Task: estimate the result of a mean-field microkinetic model on optB88-vdW//rev-vdW-DF2 (worse than guessing on published processes) for thermal ALD of MoSi2 on Si-terminated hexagonal MoSi2(10-11) from MoH2Cp2, then SiH2I2 (doses: 10 Pa for 2 s then 100 Pa for 10 s, with 5 s purges) (remark: this model missed its lab check; growth from the precursor alone may be false; the model has no sink for the precursor's carbon, so any that stays limits growth; some by-products' volatility is assumed; saturation is unsure, as dense layers rebuild the surface; no growth of MoSi2; that may be false, as this functional puts deposition too far uphill).
Answer: net per-cycle Mo growth at 100 °C 0.00 atoms/nm² and net per-cycle Si growth at 100 °C 0.00 atoms/nm²

Task: estimate the result of a mean-field microkinetic model on rev-vdW-DF2 (worse than guessing on published processes) for thermal (non-plasma) ALD of Mo2N on the Mo/N-terminated β-Mo2N(001) surface, MoF6 first, then N2H4 (doses: 10 Pa for 2 s then 100 Pa for 10 s, with 5 s purges) (remark: this model missed its lab check; the model lacks some of a nitride's states, so a lack of growth may be false; saturation is unsure, as dense layers rebuild the surface; no growth of Mo2N; that may be false, as this functional puts deposition too far uphill).
Answer: net per-cycle Mo growth at 100 °C 0.00 atoms/nm², net per-cycle N growth at 100 °C 0.00 atoms/nm², net per-cycle Mo growth at 200 °C 0.00 atoms/nm², net per-cycle N growth at 200 °C 0.00 atoms/nm², net per-cycle Mo growth at 300 °C 0.00 atoms/nm² and net per-cycle N growth at 300 °C 0.00 atoms/nm²